{"formula": "orthorhombic GeSi2O6", "sg": "C222, No. 21", "xc": "HSE06@PBE", "calculated energy band gap [eV]": 6.57}
{"formula": "diamond (C)", "case": "uniaxially strained by +4.5% along [001]", "xc": "PET-MAD-S 1.6 (machine-learned potential)", "energy relative to the unstrained structure [meV/atom]": 34.52, "stress along the uniaxial loading direction (positive for tension) [GPa]": 43.91}
{"formula": "orthorhombic Nb2MoVO8", "sg": "Cmm2, No. 35", "xc": "HSEsol", "remark": "not the ground state", "largest local magnetic moment (spin contribution) [μB]": 1.392}
{"formula": "SnSiO4", "sg": "Cmmm", "case": "-0.5% uniaxial strain along [100]", "xc": "GW (G₀W₀@LDA)", "calculated energy band gap [eV]": 3.89}